optB88-vdW run on KNaO6At2 (R3) (remark: doubtful: it includes the strain energy of another functional's geometry) finished: formation enthalpy = -1.18 eV per atom
HSE06 run on OSbSe (I4/mmm, No. 139) finished: formation enthalpy = -0.57 eV per atom
PET-OMat-S (machine-learned potential) run on HfGe3Si2N8 (R3m) finished: formation enthalpy = -0.44 eV per atom
LDA run on Al₂F₆Pd (Fm3̄m, No. 225) finished: formation enthalpy = -1.41 eV per atom